First-principles data

| compound | symmetry | case | observed | theory | remark | result |
|---|---|---|---|---|---|---|
| In2PtLi | No. 225 | neutral Li-on-In antisite defect, 32-atom cell, μi = μi(pure element) | - | PET-MAD-S 1.6 (machine-learned potential) | - | formation energy E_f -0.47 eV |
| Al4Ni | No. 12 | neutral vacant Al site, 30-site supercell | - | GGA-PBEsol | - | average displacement of first-nearest-neighbor atoms away from the defect site -0.065 angstrom; max. displacement of host atoms 0.527 angstrom |
| Al9Cu2Ni2Ti2 | No. 156 | Co substituting for Ni (next to 8 Al and 3 Ti), dopant: Co, 25% | - | GGA-PBEsol | - | density of states N(E) averaged over approximately EF ± 0.4 eV 0.461 states/eV per atom |
| yttrium tantalate | No. 4 | H substituting for O (site 2 of 4), 1 of 16 replaced | undoped YTaO4 (phase not stated): optical gap = 5.1 eV (absorbance spectrum) | r2SCAN+D3(BJ)-ATM | - | theoretical maximum bandgap in the neighbourhood of the Fermi energy 3.392 eV; theoretical HOMO-LUMO gap 0.000 eV |
| α-PtO2 | P-3m1 | sheet, 4 layers | - | rev-vdW-DF2 | - | me* 0.92 m₀ |
| YInGa2O6 | R3 | - | - | GGA-PBE | - | me* 0.28 m₀ |
| Au2CuSn3 | P-6m2 | - | - | MACE-MPA-0 (machine-learned potential) | - | GH 16.61 GPa; VRH Young's modulus 46.20 GPa; C11 89.13 GPa; C12 67.47 GPa; C13 53.04 GPa; C33 108.2 GPa |
| Al7Cu | No. 12 | Si substituting for Al (site 1 of 4), 1 of 21 replaced | - | PBE+D4 | doubtful: the cell isn't fully relaxed | density of states N(E) averaged over approximately EF ± 0.4 eV 0.355 states/eV per atom |
| hafnium silicate | No. 186 | (10-10)-oriented surface, 5.1 Å thick film | - | TPSS | - | CBM depth below vacuum 2.89 eV |
| K2NiF4-type barium orthostannate | - | (001)-oriented surface, 6.6 Å thick film | - | GGA-PBEsol | - | γ_surf 0.53 J m⁻² |
| Ga6Se3TeS2 | - | sheet | - | PW91 | doubtful: it includes the strain energy of another functional's geometry | formation enthalpy -0.58 eV per atom |
| NbTiSi4 | No. 22 | (110)-oriented surface, 8.4 Å thick film | - | rev-vdW-DF2 | - | theoretical band-gap energy 0.00 eV |
| zinc tin arsenide | No. 160 | neutral Zn-on-As antisite defect (next to 1 Sn and 3 Zn), 28-site supercell | - | r²SCAN | - | average displacement of first-nearest-neighbor atoms away from the defect site 0.086 angstrom; max. displacement of host atoms 0.251 angstrom |
| ZrMoN2 | P-6m2 | neutral Zr vacancy, 36-atom cell | - | GGA-PBEsol | - | density of states N(E) averaged over approximately EF ± 0.4 eV 0.291 states/eV per atom |
| selenium | No. 152 | neutral Se self-interstitial, 27-site supercell | - | GGA-PBEsol | - | max. displacement of host atoms 1.146 angstrom |
| Sr2Ba2IrRhO8 | Amm2 | - | - | HSE06 | - | net magnetic moment μ 0.14 μB per atom |
| NbHf2N3 | No. 71 | - | - | GGA-PBE | doubtful: it includes the strain energy of another functional's geometry | formation enthalpy -1.67 eV per atom |
| ordered Ga0.75Al0.125In0.125N | No. 6 | - | - | PET-OMAD-S+D3(BJ) (machine-learned potential) | - | V/N 11.5 Å3/atom |
| titanium monosulfide | - | (10-10) film, about 8 Å thick, with tellurium in place of the outermost sulfur | - | r²SCAN | - | theoretical band-gap energy 0.00 eV |
| inverse Heusler CoMn2Si | - | - | - | SevenNet-l3i5 (machine-learned potential) | - | V/N 11.1 Å3/atom |
| IrCu | P4/mmm | (110) surface, 11.3 Å film | - | GGA-PBEsol | - | γ_surf 2.49 J m⁻² |
| ordered Cs0.25Rb0.75GaS2 | No. 5 | - | - | PET-OMat-S (machine-learned potential) | - | V/N 31.2 Å3/atom |
| ordered SnSe0.75S1.25 | No. 8 | - | - | PBE+D3(BJ) | - | V/N 23.6 Å3/atom |
| BiNbLi2O6 | No. 146 | - | - | r²SCAN | - | theoretical maximum bandgap in the neighbourhood of the Fermi energy 2.081 eV; theoretical HOMO-LUMO gap 2.081 eV |
| GaIn2P3 | No. 156 | - | - | PBEsol+SOC | - | theoretical maximum bandgap in the neighbourhood of the Fermi energy 0.482 eV; theoretical HOMO-LUMO gap 0.482 eV |
| VWN2 | Imm2 | Nb substituting for V, 1 in 8 | - | r²SCAN | - | cell length a 2.823 angstrom; b 5.525 angstrom; lattice parameter c 4.879 angstrom; average distance from the dopant site to its 6 nearest neighbors 2.177 angstrom; per-atom volume change ΔV/V0 1.565 % |
| zinc oxide | No. 216 | (110)-oriented surface, 6.4 Å thick film | ZnO (P63mc): ionisation energy = 7.7 eV (hole-blocking layer, quoted as HOMO level) | LDA | - | ionization potential 6.30 eV |
| Cu5Pt | No. 65 | - | - | MACE-MPA-0 (machine-learned potential) | without LO-TO splitting | maximum zone-center phonon frequency (no LO-TO splitting) 220 cm⁻¹ |
| wurtzite cadmium sulfide | - | neutral vacant Cd site, 36-site supercell | - | GGA-PBE | - | average displacement of first-nearest-neighbor atoms away from the defect site -0.034 angstrom; max. displacement of host atoms 0.083 angstrom |
| Pt2Si | I4/mmm | (100) surface, 5.9 Å film | - | GGA-PBE | - | density of states N(E) averaged over approximately EF ± 0.2 eV 0.366 states/eV per atom |
| ordered Hf0.25Ti0.75O2 | No. 65 | - | - | GGA-PBEsol | - | theoretical maximum bandgap in the neighbourhood of the Fermi energy 1.971 eV; theoretical HOMO-LUMO gap 1.971 eV |
| ordered W0.5Mo0.5 | No. 65 | - | - | GGA-PBE | - | cell length a 3.174 angstrom; b 4.485 angstrom; lattice parameter c 13.46 angstrom; mass density 14.54 g/cm³; average nearest-neighbor distance ⟨dNN⟩ 2.743 angstrom; minimum interatomic distance 2.739 angstrom |